First-principles data

[r2SCAN+rVV10] TlCr2Se4 (P2/m): average volume of thallium atoms by Bader partitioning = 31.1 Å^3, average volume of chromium atoms by Bader partitioning = 10.4 Å^3, average volume of selenium atoms by Bader partitioning = 29.0 Å^3
[DFT-r2SCAN] Sc4NiSi8 (#25): average volume of scandium atoms by Bader partitioning = 10.7 Å^3, average volume of nickel atoms by Bader partitioning = 14.9 Å^3, average volume of silicon atoms by Bader partitioning = 19.2 Å^3
[r2SCAN+rVV10] C13H10F3N3O2 (#2): average volume of carbon atoms by Bader partitioning = 9.3 Å^3, average volume of hydrogen atoms by Bader partitioning = 4.7 Å^3, average volume of oxygen atoms by Bader partitioning = 17.3 Å^3, average volume of nitrogen atoms by Bader partitioning = 13.7 Å^3, average volume of fluorine atoms by Bader partitioning = 15.6 Å^3
[DFT-r2SCAN] Cs5AmO6 (#12): average volume of cesium atoms by Bader partitioning = 34.3 Å^3, average volume of americium atoms by Bader partitioning = 13.2 Å^3, average volume of oxygen atoms by Bader partitioning = 16.3 Å^3
[DFT-r2SCAN] La3IrAg2 (#65): average volume of lanthanum atoms by Bader partitioning = 23.0 Å^3, average volume of iridium atoms by Bader partitioning = 29.6 Å^3, average volume of silver atoms by Bader partitioning = 28.5 Å^3
[DFT-r2SCAN] ZrW2O8 (#31): average volume of zirconium atoms by Bader partitioning = 10.2 Å^3, average volume of tungsten atoms by Bader partitioning = 11.3 Å^3, average volume of oxygen atoms by Bader partitioning = 18.0 Å^3
[r2SCAN+rVV10] Th3P4-type La3Te4: average volume of lanthanum atoms by Bader partitioning = 23.4 Å^3, average volume of tellurium atoms by Bader partitioning = 38.7 Å^3
[DFT-r2SCAN] Zn3Al13 (#38): average volume of zinc atoms by Bader partitioning = 17.1 Å^3, average volume of aluminum atoms by Bader partitioning = 15.4 Å^3
[r2SCAN+U] Ba2Ni(OH)6 (P21/c): average volume of barium atoms by Bader partitioning = 22.8 Å^3, average volume of nickel atoms by Bader partitioning = 9.3 Å^3, average volume of oxygen atoms by Bader partitioning = 14.8 Å^3, average volume of hydrogen atoms by Bader partitioning = 2.4 Å^3
[DFT-r2SCAN] Ca2Rh4GaAs3 (#115): average volume of calcium atoms by Bader partitioning = 13.2 Å^3, average volume of rhodium atoms by Bader partitioning = 19.8 Å^3, average volume of gallium atoms by Bader partitioning = 14.4 Å^3, average volume of arsenic atoms by Bader partitioning = 18.9 Å^3
[DFT-r2SCAN] Ac2CrO6 (#15): average volume of chromium atoms by Bader partitioning = 7.0 Å^3, average volume of actinium atoms by Bader partitioning = 21.7 Å^3, average volume of oxygen atoms by Bader partitioning = 14.9 Å^3
[DFT-r2SCAN] CeRh3B (Pm-3m): average volume of cerium atoms by Bader partitioning = 17.2 Å^3, average volume of rhodium atoms by Bader partitioning = 16.9 Å^3, average volume of boron atoms by Bader partitioning = 6.7 Å^3
[r2SCAN+rVV10] Cs4Rb3KBr8 (#166): average volume of cesium atoms by Bader partitioning = 40.5 Å^3, average volume of rubidium atoms by Bader partitioning = 29.8 Å^3, average volume of potassium atoms by Bader partitioning = 23.5 Å^3, average volume of bromine atoms by Bader partitioning = 48.7 Å^3
[DFT-r2SCAN] La2Pd3P4 (P-4m2): average volume of lanthanum atoms by Bader partitioning = 20.5 Å^3, average volume of palladium atoms by Bader partitioning = 17.6 Å^3, average volume of phosphorus atoms by Bader partitioning = 19.2 Å^3
[r2SCAN+rVV10] NaCeCuCl6 (#15): average volume of sodium atoms by Bader partitioning = 9.4 Å^3, average volume of cerium atoms by Bader partitioning = 18.9 Å^3, average volume of copper atoms by Bader partitioning = 11.2 Å^3, average volume of chlorine atoms by Bader partitioning = 31.3 Å^3
[DFT-r2SCAN] Sc5SiSe4 (#87): average volume of scandium atoms by Bader partitioning = 11.5 Å^3, average volume of silicon atoms by Bader partitioning = 30.2 Å^3, average volume of selenium atoms by Bader partitioning = 29.3 Å^3